DFT-PBEsol gives Ga substituting for Fe in FePt2Co in P4/mmm (1 in 8) a lattice constant a of 3.786 Å, a unit cell dimension c of 3.694 Å, a mean distance between the dopant and its 12 nearest neighbours of 2.686 Å and a relative change in volume per atom of 0.323 %.

DFT (LDA) gives orthorhombic In2GaP2As(100) in Imm2, no. 44 (slab thickness = 6.2 Å) (remark: doubtful: it includes the strain energy of another functional's geometry) a surface energy per unit area of 0.85 J m⁻².

DFT (LDA) gives a neutral Se vacancy defect (site 5 of 7) in trigonal Ga8TeSe7 in P3m1, no. 156 (48-atom simulation cell, with respect to the elemental phases) (remark: doubtful: it includes the strain energy of another functional's geometry) a formation energy of 3.12 eV.

rev-vdW-DF2 gives Al substituting for Ge (site 3 of 3) in Ni4SiGe3 in Pm (8.33% Al) a density of states within about 0.4 eV of the Fermi energy of 0.315 states/eV per atom.

DFT-PBE gives Y2TaNbO8 in P2 a harmonic average of the effective mass of holes over crystal directions of 1.876 m_0.

LAK gives a neutral Cu interstitial defect in vacancy-ordered double perovskite Rb2PtI6 (36-atom simulation cell, with respect to the elemental phases) (remark: doubtful: it includes the strain energy of another functional's geometry) a formation energy of 0.73 eV.

DFT-PBE gives anatase TiO2(100) in I41/amd, no. 141 (slab thickness = 3.8 Å) an electron affinity of 4.76 eV. In the lab, TiO2 (anatase, I41/amd) shows an electron affinity of 3.9 eV.

DFT-PBEsol gives the (110) surface of NiCuZn2 in Pmmm (6.3 Å film) a density of states within about 0.2 eV of the Fermi energy of 0.453 states/eV per atom.

DFT (LDA) predicts that rhombohedral SbAs(11-20) in R3m, no. 160 (slab thickness = 8.1 Å) has a surface energy per unit area of 0.55 J m⁻².

MACE-MPA-0 (machine-learned potential) predicts that In2GaAlSb3As in Amm2 has a Hill shear modulus of 21.25 GPa, an isotropic Young's modulus in the Voigt–Reuss–Hill (VRH) scheme of 55.37 GPa, a highest phonon frequency at q = 0 for the cell used in the calculation of 294.1 cm-1 and an E_mix (ref. In2GaAlSb4 and In2GaAlAs4, both Pmm2) of 11.77 meV atom⁻¹.

DFT-HSE06 gives Sb2S3 in Pnma a computed energy band gap of 1.72 eV. When it is measured, the band gap is 1.72 eV (orthorhombic, 298 K, direct).

DFT (LDA) predicts that alpha-quartz GeO2(0001) in P3221, no. 154 (slab thickness = 9.6 Å) has a valence band maximum below the vacuum level of 8.41 eV.